{"compound": "amorphous InGaZnO4 (cooled at 3 K/ps)", "system": "O atom (bonded to 2 In and 2 Ga at 1.94 to 2.31 Å), defect-free, quenched sample 1", "method": "r2SCAN", "remark": "such values missed their lab check; a learned potential made the glass", "quadrupole coupling C_Q of ¹⁷O [MHz]": 4.21, "field-gradient asymmetry η": 0.07}
{"compound": "methyl-functionalized amorphous SiO2 (model of SiOCH) with 2.8 Si-CH3/nm² and 1.4 OH/nm²", "system": "SiH3(NSi2H6) adsorbed, 1.45 nm² supercell", "method": "transition-state theory on r2SCAN+rVV10", "remark": "not checked against measurements; one patch of a glass that a learned potential made; the slab may have a lower form", "Arrhenius activation energy of molecular desorption (250 °C) [eV]": 0.42, "log10 of the prefactor of molecular desorption in s⁻¹ (250 °C)": 16.7, "log10 of the rate constant of molecular desorption in s⁻¹ (150 °C)": 11.7, "log10 of the rate constant of molecular desorption in s⁻¹ (250 °C)": 12.7}